First-principles data

formula & space group & system & method & D(E) averaged from about 0.4 eV below to about 0.4 eV above E$_F$ [states/eV per atom] \\
\hline
VMoPt$_4$Si$_6$ & #6 & neutral missing Pt atom (site 1 of 4), 24-atom cell & r2SCAN & 0.261 \\
ScMn$_4$Al$_8$ & #12 & Tl incorporated on the Al sublattice (12-fold site), 1 in 16 & optB86b-vdW & 0.699 \\